Calculated properties

[PBEsol + Boltzmann transport with a constant mean free path] CdPd3O4 [Pm-3n], r2SCAN structure (remark: the same calculation in r2SCAN missed its lab check; it has a gap, or nearly one, in some functional, so may be no metal; the mean Hall coefficient's sign depends on the scattering that is assumed): low-field Hall coefficient R_0 at T = 295 K = -17.2 ×10⁻¹⁰ m³/C
[r2SCAN+rVV10] methyl-terminated OSG (SiCOH) with Me/Si ≈ 0.67 (Si₂₇C₁₈O₄₅H₅₄ cell), one Ar atom, bottleneck of one cell, d(center–nearest atom) = 1.77 Å in the unperturbed host, guest–host d_min = 2.46 Å for Ar···H (remark: not checked against measurements; the glass is a bond-switching model; what the saddle joins is unconfirmed; the top is approximate, as no saddle converged): activation energy of permeability (peak of the lowest-barrier path across the glass, gas-phase reference) = 0.15 eV, diffusion activation energy E_D (maximum along the most favourable pathway through the glass, measured from the most stable site) = 0.37 eV, ZPVE contribution to the permeation energy barrier = 0.01 eV
[scalar-relativistic MP2] neutral H atom interacting with a neutral Sn atom in vacuum, lowest-energy state found, classical scattering from the repulsive branch, as a function of c.m. collision energy (remark: not checked against measurements): momentum transfer cross-section σ_mt at a collision energy of 100 eV = 1.14 Å², momentum transfer cross-section σ_mt at a collision energy of 300 eV = 0.538 Å², momentum transfer cross-section σ_mt at a collision energy of 1000 eV = 0.200 Å², momentum transfer cross-section σ_mt at a collision energy of 3000 eV = 0.0640 Å²
[rev-vdW-DF2] bimolecular surface reaction of IrCl(CO)₃ and AlH₃ adsorbates to Ir(CO)₃ and AlH₃Cl adsorbates on the (111) face of iridium (remark: this method puts whole depositions too far uphill; a bond is so stretched that an adsorbate may be little more than its pieces): reaction energy relative to isolated adsorbed species, without coadsorbate interactions = -1.19 eV
[HSE06-D3(BJ)//r2SCAN+rVV10] bare amorphous InGaZnO4, reaction H2O → OH* + H* (dissociative adsorption), 1.16 nm² cell (remark: r2SCAN+rVV10 missed its lab check on barriers; one patch of a glass that a learned potential made): energy barrier relative to the adsorbed reactants = 0.07 eV, transition state energy E_TS referenced to the non-interacting reactants = -1.29 eV, reverse activation energy = 0.11 eV
[HSE06-D3//r2SCAN+rVV10] SiCl2 adsorbed on fluorinated monoclinic HfO2(-111), with 18.3 F per nm², coverage 0.76 per nm², intact (remark: not checked against measurements; the surface is metastable, as it has a lower form): adsorption energy (negative if bound) = -0.63 eV
[r2SCAN] amorphous Ga2O3, Ga atom (bonded to 4 O; 3.76 Å from the defect) at interstitial H (charge +1; as a hydroxyl; nearest metals Ga at 2.5 Å, Ga at 2.6 Å, Ga at 2.6 Å, Ga at 3.2 Å and Ga at 3.3 Å) (remark: such values missed their lab check; a learned potential made the glass): ⁷¹Ga C_Q = -7.7 MHz, quadrupolar asymmetry = 0.70
[ωB97X-D3(BJ)] gaseous GeHMeCl2⁻, doublet, anion of: dichloro(methyl)germane: central atom–ligand distance d(Ge–H) = 1.556 Å, d(Ge–C) = 1.973 Å, central atom–ligand distance d(Ge–Cl) = 2.420 Å, θ(C–Ge–Cl) = 96 degrees, θ(C–Ge–H) = 108 degrees, angle subtended at Ge by two Cl atoms = 161 degrees